Crystal & Theory & Remark & Result \\
\hline
crystalline Hf3MoC4 on hafnium oxide, interfacial oxygen 7 nm⁻² & r2SCAN with HSE06 band edges & a learned potential made the glass; doubtful & p-type Schottky barrier height 4.09 eV \\
amorphous Zr0.9Hf0.1O2 on 4H-SiC & r2SCAN with hybrid band edges & a learned potential made the glass & ΔEv (barrier for holes from 4H-SiC into Zr0.9Hf0.1O2) 2.033 eV \\
amorphous Hf0.9Zn0.1O1.16N0.5 on 4H-SiC & r2SCAN with hybrid band edges & a learned potential made the glass & ΔEv (barrier for holes from 4H-SiC into Hf0.9Zn0.1O1.16N0.5) 0.984 eV \\
Ta0.7Ca0.3O2.05/4H-SiC interface & r2SCAN with hybrid band edges & a learned potential made the glass & ΔEv (barrier for holes from 4H-SiC into Ta0.7Ca0.3O2.05) 2.495 eV \\